{"formula": "tetragonal Zr2CrAg", "sg": "P4/nmm", "case": "ISPIN = 1", "xc": "DFT (r2SCAN)", "ρ_calc [g/cm³]": 7.79, "cohesive energy of the solid [eV/atom]": 4.36, "density of states at the Fermi level [per eV per atom]": 0.89}
{"formula": "orthorhombic NiSiN2", "sg": "Pna21", "xc": "DFT (r2SCAN)", "ρ_calc [g/cm³]": 4.75, "cohesive energy of the solid [eV/atom]": 5.36}
{"formula": "YHfSnN3", "sg": "P4/nmm", "xc": "r²SCAN+rVV10", "ρ_calc [g/cm³]": 8.17, "signed distance to the hull of all other phases (positive above) [meV atom⁻¹]": 265, "cohesive energy of the solid [eV/atom]": 6.00, "density of states at the Fermi level [per eV per atom]": 0.18}
{"formula": "trigonal ScZr8Co9Ni3Sn9", "sg": "P31m", "xc": "DFT (r2SCAN)", "ρ_calc [g/cm³]": 8.03, "cohesive energy of the solid [eV/atom]": 5.02, "density of states at the Fermi level [per eV per atom]": 0.481}
{"formula": "monoclinic Al3SbO6", "sg": "P21/m", "xc": "r²SCAN+rVV10", "ρ_calc [g/cm³]": 4.54, "signed distance to the hull of all other phases (positive above) [meV atom⁻¹]": 77, "cohesive energy of the solid [eV/atom]": 5.93}
{"formula": "orthorhombic GeIr2O7", "sg": "Pnma", "xc": "r²SCAN+rVV10", "ρ_calc [g/cm³]": 8.58, "signed distance to the hull of all other phases (positive above) [meV atom⁻¹]": 148, "cohesive energy of the solid [eV/atom]": 4.94, "density of states at the Fermi level [per eV per atom]": 0.47}
{"formula": "orthorhombic Y2Cr2S5", "sg": "Pna21", "xc": "r²SCAN+rVV10", "ρ_calc [g/cm³]": 4.10, "signed distance to the hull of all other phases (positive above) [meV atom⁻¹]": 25, "cohesive energy of the solid [eV/atom]": 5.23}
{"formula": "rhombohedral Ba3B2Te6", "sg": "R-3c", "xc": "DFT (r2SCAN)", "ρ_calc [g/cm³]": 4.83, "signed distance to the hull of all other phases (positive above) [meV atom⁻¹]": 190, "cohesive energy of the solid [eV/atom]": 3.90}